At the rev-vdW-DF2 level, the band of the symmetric N-H stretch of NH2 bonded to Si (4 modes per cell) at the reacting site after the step N-H* + HfCl4 → N-HfCl3* + HCl on (101)-oriented alpha-cristobalite SiO₂ with 4.9 surface NH₂ sites per nm² (cell covering 1.6 square nanometres) (remark: such values missed their lab check in r2SCAN+rVV10; one of several forms of this termination; the product may have lower forms) shows an intensity-weighted average harmonic wavenumber of 3356 cm^-1.